Computed values

MgYSn₂ (I4̄2m), neutral Mg antisite on the Y site (12-fold site), 32-atom cell, from the pure elements by GGA-PBEsol => formation energy 2.21 eV
W₃Rh₅ (Amm2), neutral Rh vacancy (site 3 of 3), 32-atom cell, W-rich by PET-OMat-S (machine-learned potential) => formation energy 2.89 eV
VAu6Ag (P4/mmm), neutral Au vacancy (next to 4 Ag and 8 Au), 32-atom cell, from the pure elements by r²SCAN => formation energy 0.48 eV
Pt₅Cu₇ (C2/m), neutral interstitial O atom, 36-atom cell, Pt-rich by r²SCAN => formation energy 0.69 eV